Simulation summary

Task: estimate the r2SCAN result for Li2NiP2 [No. 127].
Answer: mean imaginary dielectric constant ε₂ due to interband transitions at wavelengths of 800 to 2500 nm 3.6

Q: What does r2SCAN give for CaIr6Si4 [No. 187]?
A: The interband contribution to ε2 at 3 eV is 14 and the interband contribution to ε2 at 5 eV is 8.8.

Q: What does r2SCAN give for La2Rh3CuAl4 [No. 115]?
A: The R at λ = 450 nm is 58 %, the R at λ = 550 nm is 55 %, the R at λ = 633 nm is 55 % and the R at λ = 650 nm is 57 %.

Q: What does r2SCAN give for C1b MnPtSn?
A: The density of states at the Fermi level with spin-orbit coupling is 0.54 per eV per atom.

Task: estimate the r2SCAN result for MgIrSn3 [No. 12].
Answer: mean Mg Bader volume 6.9 Å3, mean Ir Bader volume 28.9 Å3 and mean Sn Bader volume 26.6 Å3

Task: estimate the r2SCAN result for V6Cr5Fe [No. 71].
Answer: modulus of elasticity in shear 62.4 GPa, elastic modulus 161 GPa, Poisson coefficient 0.29, volumetric mass density 6.80 g/cm³, hydrostatic bulk modulus 130 GPa and universal elastic anisotropy (AU) 1.1

Task: estimate the r2SCAN+rVV10 result for Ba3InBi3 [No. 176].
Answer: energy above the hull (EAH) 99 meV atom⁻¹, E_coh 3.32 eV/atom, volumetric mass density 5.86 g/cm³ and spin-orbit-corrected formation energy per atom -0.903 eV/atom

Task: estimate the r2SCAN result for Sc6SbAs5 [No. 12].
Answer: Sc 3d PDOS at EF (states/eV/Sc atom) 0.15, Sb 5s PDOS at EF (states/eV/Sb atom) 0.00, Sb 5p PDOS at EF (states/eV/Sb atom) 0.12, As 4s PDOS at EF (states/eV/As atom) 0.00 and As 4p PDOS at EF (states/eV/As atom) 0.072

Task: estimate the r2SCAN+rVV10 result for FrTl4Br5 [Immm].
Answer: hole mass along the b-axis 0.64 m0, hole effective mass along a 0.66 m0 and effective mass of holes in the c direction 2.6 m0

Task: estimate the r2SCAN result for KNa3MoO5 [No. 12].
Answer: mean Bader effective charge QB of K 0.85 e, mean Bader effective charge QB of Na 0.87 e, mean Bader effective charge QB of Mo 2.75 e and mean Bader effective charge QB of O -1.24 e

Q: What does r2SCAN give for RhNbO4 [P2/c]?
A: The C44 is 92.1 GPa, the C55 is 90.7 GPa, the C66 is 91.1 GPa, the C15 is -17.0 GPa, the C25 is -1.7 GPa and the C35 is -64.7 GPa.

Task: estimate the r2SCAN result for Ca2Cu4GaGe3 [No. 115].
Answer: interband contribution to ε2 at 3 eV 7.5 and interband contribution to ε2 at 5 eV 7.5

Task: estimate the r2SCAN result for BaLaInO4 [No. 14].
Answer: main component Vzz of the EFG tensor at Ba 9.36 ×10²¹ V/m², ηQ(Ba) 0.73, Ba quadrupolar coupling magnitude 53.4 MHz, Ba NQR frequency ν_NQR (highest line) 29.0 MHz, main component Vzz of the EFG tensor at La 11.5 ×10²¹ V/m² and ηQ(La) 0.86

Task: estimate the r2SCAN result for Zr3TiSb2P2 [No. 156].
Answer: bulk modulus B0 120 GPa

Q: What does r2SCAN+U give for Sr2MnO4 [No. 14]?
A: The ΔHf is -2.58 eV/atom.

Q: What does r2SCAN+rVV10 give for La6SiSe2S3 [No. 12]?
A: The unscreened intraband plasma energy is 3.16 eV, the smallest eigenvalue of the unscreened plasma frequency tensor is 2.65 eV, the lowest bulk plasmon energy is 11.86 eV, the solar absorptance of an opaque sample is 55 %, the T_vis of a 10 nm film is 62 % and the bandwidth of hyperbolic dispersion is 0.00 eV.

Q: What does r2SCAN+rVV10 give for Ba5Sb2O2 [P4/mmm]?
A: The n(Ba 5p) per atom summed over filled states is 5.9, the occupied Ba 5p band centre relative to the VBM is -13.15 eV, the n(Sb 5s) per atom summed over filled states is 1.8, the occupied Sb 5s band centre relative to the VBM is -7.80 eV, the n(Sb 5p) per atom summed over filled states is 4.8 and the occupied Sb 5p band centre relative to the VBM is -0.99 eV.

Task: estimate the r2SCAN result for VFeAs2 [Pmc21].
Answer: mean V Bader volume 10.3 Å3, mean Fe Bader volume 11.3 Å3 and mean As Bader volume 20.2 Å3

Q: What does r2SCAN+U+rVV10 give for K2VCl4F [No. 123]?
A: The valence-band separation Ev1 − Ev2 within the VBM spin channel is 0.00 eV.

Q: What does r2SCAN give for Ra2Ag5AmS6 [No. 12]?
A: The (ρλ)_max (worst transport axis) is 575 ×10⁻¹⁶ Ω m² and the transport spin polarisation is 100 %.

Task: estimate the r2SCAN result for Mg14FeZn [No. 38].
Answer: g(EF) 0.40 per eV per atom

Task: estimate the r2SCAN result for Cu2Au2Ga [C2/c].
Answer: real permittivity ε′ at 633 nm -17 and ε2 at 633 nm 11

Task: estimate the r2SCAN result for MgAu2Ge [No. 11].
Answer: colour parameter L* 86, a* (CIELAB colour) -1, color parameter b* -2 and CIELAB chroma C* 2

Task: estimate the r2SCAN shifted to the HSE06 gap result for CaLa2PtO6 [No. 14].
Answer: refractive index in the long-wavelength limit 2.14, electronic part of the relative permittivity (εel) 4.56, refractive index at 589 nm 2.19, Δn(λ → ∞) 0.034, optical birefringence at 589 nm 0.037 and Abbe number Vd 31

Q: What does r2SCAN+rVV10 shifted to the HSE06 gap give for K3La3US8 [No. 166]?
A: The calculated absorption onset relative to the band gap is 0.09 eV, the direct absorption onset at α = 10 μm⁻¹ is 4.67 eV, the direct optical absorption coefficient α at λ = 589 nm is 0.00 per μm and the ideal solar cell efficiency for a 0.5 μm thick absorber with direct absorption only is 8.6 %.

Q: What does r2SCAN give for Ti2NiAs [P21/m]?
A: The As quadrupolar coupling magnitude is 10.4 MHz and the As NQR frequency ν_NQR (highest line) is 5.30 MHz.

Q: What does r2SCAN give for Ti2CuBi3 [No. 115]?
A: The main component Vzz of the EFG tensor at Ti is -0.23 ×10²¹ V/m², the ηQ(Ti) is 0.65, the Ti quadrupolar coupling magnitude is 1.35 MHz, the Ti NQR frequency ν_NQR (highest line) is 0.277 MHz, the main component Vzz of the EFG tensor at Cu is 0.97 ×10²¹ V/m² and the ηQ(Cu) is 0.00.

Q: What does r2SCAN give for Ag2Te2O7 [No. 74]?
A: The real permittivity ε′ at 633 nm is 4.3 and the ε2 at 633 nm is 1.4.

Task: estimate the r2SCAN result for La6Fe9Al5 [No. 140].
Answer: g(EF) 0.87 per eV per atom

Q: What does HSE06 give for In4SnGeSe8 [R3m]?
A: The calculated VBM–CBM gap is 0.00 eV.

Q: What does r2SCAN+rVV10 give for BiSb2Te3 [No. 164]?
A: The Bi 6s PDOS at EF (states/eV/Bi atom) is 0.00, the Bi 6p PDOS at EF (states/eV/Bi atom) is 0.035, the Sb 5s PDOS at EF (states/eV/Sb atom) is 0.002, the Sb 5p PDOS at EF (states/eV/Sb atom) is 0.024, the Te 5s PDOS at EF (states/eV/Te atom) is 0.004 and the Te 5p PDOS at EF (states/eV/Te atom) is 0.007.

Q: What does r2SCAN+rVV10 give for Tl2NpCl4F2 [No. 12]?
A: The spontaneous magnetization is 0.16 T.